Computed values

Formula & Symmetry & System & Method & Remark & ω_max(Γ) [cm-1] \\
\hline
tetragonal NbNi4 & I4/m & - & MACE-MPA-0 (machine-learned potential) & without LO-TO splitting & 220 \\
YSc4N5 & I4/m & +2% biaxial strain in the (110) plane & PBEsol & without LO-TO splitting & 565 \\
SrCaZrPtO6 & Pmmm & - & CHGNet 0.3.0 (machine-learned potential) & without LO-TO splitting & 778 \\
CdZnSeTe & R3m & +2.4% biaxial strain in the (10-10) plane, other dimensions held & PBE & without LO-TO splitting & 157 \\